DFT results

When wurtzite AlN (space group P63mc) (9 GPa) is calculated with PBE, the lowest optical phonon at the zone centre (negative if imaginary) is 235.4 cm⁻¹, the mean electronic relative permittivity is 4.480, the long-wavelength refractive index (mean over directions) is 2.117 and the birefringence (extraordinary less ordinary index) is 0.052. In experiments on AlN (P63mc) at ambient pressure, the electronic permittivity is 4.6. In experiments on AlN (wurtzite, P63mc) at ambient pressure, the refractive index is 2.25 (at 400 nm).
When Al3MgB8 (space group Pmmm) (under biaxial strain of +2.4% in the (001) plane) is calculated with PBEsol, the lowest optical phonon at the zone centre (negative if imaginary) is 199.7 cm⁻¹.
When L12 Ag3Mg is calculated with MACE-MPA-0 (machine-learned potential), the lowest optical phonon at the zone centre (negative if imaginary) is 90.90 cm⁻¹.
When ThRb2F6 (space group P-62m) (cell parameters taken from K2ThF6) is calculated with r²SCAN, the lowest optical phonon at the zone centre (negative if imaginary) is 70.92 cm⁻¹, the mean electronic relative permittivity is 2.397, the long-wavelength refractive index (mean over directions) is 1.548 and the birefringence (extraordinary less ordinary index) is 0.029.
We ran MACE-MPA-0 (machine-learned potential) on AuCuSi4Sn4 (space group C2) and found that its lowest optical phonon at the zone centre (negative if imaginary) is 17.31 cm⁻¹.
When Ti2CN (space group P4/mmm) (-1.6% [100] uniaxial strain) is calculated with PBEsol, the lowest optical phonon at the zone centre (negative if imaginary) is 297.9 cm⁻¹.
When PbZnSSe (space group Pmm2) is calculated with LDA, the lowest optical phonon at the zone centre (negative if imaginary) is 43.23 cm⁻¹.
When a two-dimensional (2D) nanosheet of HfS2 (+1.5% equibiaxial in-plane strain) is calculated with PBEsol, the lowest optical phonon at the zone centre (negative if imaginary) is 146.2 cm⁻¹.
When NiTiCa2O6 (space group P4/mmm) is calculated with PET-OMat-S (machine-learned potential), the lowest optical phonon at the zone centre (negative if imaginary) is -175.9 cm⁻¹.
When AgNi (space group R-3m) (uniaxially strained by +1.5% along [0001], zero transverse strain) is calculated with EAM (force field), the lowest optical phonon at the zone centre (negative if imaginary) is 88.60 cm⁻¹.
When vacancy-ordered double perovskite Cs2TeCl6 is calculated with PET-OMAD-S (machine-learned potential), the lowest optical phonon at the zone centre (negative if imaginary) is 42.30 cm⁻¹.
When Sc2GaYN4 (space group Imm2) is calculated with PET-OMat-S (machine-learned potential), the lowest optical phonon at the zone centre (negative if imaginary) is -169.8 cm⁻¹.